Co2La4Si3Ge (Cm, No. 8) by PET-OMat-S (machine-learned potential) => polycrystalline shear modulus in the Voigt-Reuss-Hill approximation 31.06 GPa, Young's modulus E in the Hill approximation 81.82 GPa, maximum phonon frequency at Γ (simulation cell) 319.8 cm⁻¹, energy of mixing ΔE_mix (reference states: La2CoGe2 and La2CoSi2, both in space group C2/m) 10.96 meV/atom, Poisson's ratio (Voigt–Reuss–Hill average) 0.317, polycrystalline P-wave velocity 4.351 km s⁻¹
Zn2WCu12 (C2/m) by PET-OMat-S (machine-learned potential) => polycrystalline shear modulus in the Voigt-Reuss-Hill approximation 37.91 GPa, Young's modulus E in the Hill approximation 104.2 GPa, maximum phonon frequency at Γ (simulation cell) 237.8 cm⁻¹, energy of mixing ΔE_mix (reference states: WCu4 and ZnCu4, both in space group R-3m) 98.18 meV/atom, Poisson's ratio (Voigt–Reuss–Hill average) 0.374, polycrystalline P-wave velocity 4.455 km s⁻¹
Si3GeS8 (I-42m, No. 121) by MACE-MPA-0+D3(BJ) (machine-learned potential) => polycrystalline shear modulus in the Voigt-Reuss-Hill approximation 15.19 GPa, Young's modulus E in the Hill approximation 38.29 GPa, maximum phonon frequency at Γ (simulation cell) 567.6 cm⁻¹, energy of mixing ΔE_mix (reference states: GeS2 and SiS2, both in space group P42/nmc) -4.167 meV/atom, Poisson's ratio (Voigt–Reuss–Hill average) 0.260
In3AlMo2Sc (Fmm2, No. 42) by MACE-MPA-0 (machine-learned potential) => polycrystalline shear modulus in the Voigt-Reuss-Hill approximation 48.07 GPa, Young's modulus E in the Hill approximation 127.3 GPa, maximum phonon frequency at Γ (simulation cell) 232.8 cm⁻¹, energy of mixing ΔE_mix (reference states: ScMo2Al4 and ScMo2In4, both in space group I4/mmm) 11.20 meV/atom, Poisson's ratio (Voigt–Reuss–Hill average) 0.324, polycrystalline P-wave velocity 4.971 km s⁻¹